DFT results

Q: What does PBEsol give for trigonal Al₂InGa₃AsN₅ (P3)?
A: The density is 5.513 g/cc, the average distance from each atom to its closest neighbor is 1.990 Å, the unit-cell edge length a is 5.776 Å, the unit cell dimension c is 5.451 Å, the As–neighbour distance averaged over the 4 closest atoms is 2.369 Å and the N–neighbour distance averaged over the 4 closest atoms is 1.996 Å.

Q: What does PBEsol give for trigonal Sr₃CaMg₈ (P3m1)?
A: The mixing enthalpy with respect to P63/mmc SrMg₂ and P63/mmc CaMg₂ is 2.145 meV per atom.